r2SCAN ΔSCF on r2SCAN+rVV10 geometries gives a surface Ru atom (bonded to H and 9 Ru, and to N of the adsorbate; 0.1 Å above the adsorbate-free surface's top heavy atom) beside the adsorbed product of the step NH2* → NH* + H* (earlier: NH2 is adsorbed alone) on bare Ru(0001) (coverage 0.99 per nm²) (remark: the product may have lower forms) a Ru 3d5/2 core-level binding energy relative to E$_F$ (calibrated against one experimental peak) of 279.93 eV, a Ru 3d5/2 BE shift from the substrate signal of -0.06 eV, a Ru 3d5/2 initial-state shift vs. the substrate line of -0.01 eV and a Ru 3d5/2 core-level shift from the substrate line (final-state part only) of -0.05 eV.